r²SCAN+rVV10 run on Ti₂MoWGe₄Si₄ in No. 5 (remark: doubtful: it includes the strain energy of another functional's geometry) finished: energy of mixing ΔE_mix (reference states: TiMoGe₂Si₂ and TiWGe₂Si₂, both in space group C2) = -0.204 meV atom⁻¹
PBE run on B31 nickel monosilicide, (100) facet, 10.2 Å slab finished: D(E) averaged from about 0.2 eV below to about 0.2 eV above EF = 0.434 states/eV per atom
HSE06@PBE run on Sb₄S₃Te₃, neutral Te vacancy (6-fold site) in a sheet, 20 atoms per supercell finished: calculated largest spacing between adjacent energy levels near the Fermi level = 1.508 eV, calculated HOMO-LUMO energy gap ΔEHL = 1.508 eV
PBEsol run on Mg₂Ni₃Ga in No. 166, neutral antisite Ga on the Ni sublattice, 24 atoms per supercell finished: D(E) averaged from about 0.4 eV below to about 0.4 eV above EF = 0.486 states/eV per atom
PBEsol run on Ga2NP in P3m1, (11-20) surface, 7.0 Å film finished: ionisation energy = 5.34 eV
LDA run on Zr3C2 in R-3c, (0001) surface, 8.0 Å film finished: workfunction = 4.57 eV
PBEsol run on Al₄PSb₃ in No. 25, Si-for-P substitution, +2% (001) epitaxial strain, dopant fraction 1/4 finished: cell parameter a = 4.321 Å, lattice parameter b = 8.661 Å, lattice parameter c = 5.862 Å, ⟨d⟩ from the doped site to its 4 NNs = 2.477 Å, ΔV_atom/V_atom = 0.349 %
PBE run on Ni₃PtPd₂Au₂ in No. 42 (remark: doubtful: the average over energy may be far from the value at the Fermi level itself, and can even change the other way) finished: D(E) averaged from about 0.4 eV below to about 0.4 eV above EF = 1.376 states/eV per atom, spin polarisation in the vicinity of the Fermi level = -55.19 %